Computed values

| compound | symmetry | system | lab value | functional | remark | result |
|---|---|---|---|---|---|---|
| Rb2SnTe4 | Pnma | (001) slab | - | DFT-r2SCAN | - | γ_surf 0.19 J/m² |
| antifluorite dimagnesium germanide | - | - | shear modulus = 46.8 GPa (Voigt average from measured stiffnesses) | DFT-r2SCAN | - | modulus of rigidity 50 GPa; E 115 GPa |
| aluminium orthoborate | P-62c | - | - | r2SCAN, of the electrons alone, at long wavelengths | - | birefringence 0.066; refractive index n 1.708 |
| molybdic anhydride | P212121 | - | MoO3 (molybdite, Pnma): formation enthalpy = -745.2 kJ/mol, or -1.931 eV/atom (298 K) | DFT-r2SCAN | - | formation energy per atom -2.07 eV atom⁻¹ |
| MgCd3Sb4 | Pc | - | - | r2SCAN+rVV10 | - | modulus of rigidity 21 GPa; E 55 GPa |
| InGaS2 | R3m | (01-18) slab | - | DFT-r2SCAN | may be polar | γ_surf 0.46 J/m² |
| PbSc3Te6 | C2/m | (201) slab | - | DFT-r2SCAN | - | γ_surf 0.22 J/m² |
| GaS2 | R3m | - | - | rev-vdW-DF2 | - | formation energy per atom -0.25 eV atom⁻¹ |
| C12H14BN | P1 | - | - | r2SCAN+D4 | - | modulus of rigidity 3 GPa; E 8 GPa |
| Mn2SnTe4 | Pnma | - | - | r2SCAN+rVV10 | - | magnetization M 0.00 μB per atom |
| Cu2SiTe3 | Cc | temperature: 300 | - | DFT-r2SCAN | - | r2SCAN-BTE phonon thermal conductivity at 300 K, maximised over all directions 6.37 W/(m K); average lattice thermal conductivity κL at 300 K without isotope scattering (Boltzmann transport equation, r2SCAN) 6.25 W/(m K); four-phonon (4ph) share of scattering among the phonons responsible for heat transport at 300 K from the Peierls–Boltzmann equation in r2SCAN 12.2 %; r2SCAN BTE mean free path Λ50 at 50% thermal conductivity accumulation at 300 K 120.3 nm; a-axis lattice thermal conductivity at 300 K (r2SCAN, phonon BTE) 6.37 W/(m K); lattice contribution to the thermal conductivity along b at 300 K (Boltzmann transport, r2SCAN meta-GGA) 6.07 W/(m K) |
| NaSr6Mg23 | Fm-3m | - | - | DFT-r2SCAN | - | incompressibility 29 GPa |
| BaLa2ZnS5 | I4/mcm | - | - | DFT-PBEsol | - | modulus of rigidity 35 GPa; E 88 GPa |
| ZnBeO2 | Pna21 | - | - | DFT-r2SCAN | - | modulus of rigidity 89 GPa; E 229 GPa |
| HfNb5 | P-3m1 | (0001) slab | - | r2SCAN+rVV10 | - | γ_surf 2.57 J/m² |
| ErScZr2Ru4 | P4/mmm | (312) surface | - | DFT-r2SCAN | - | work function φ 3.48 eV |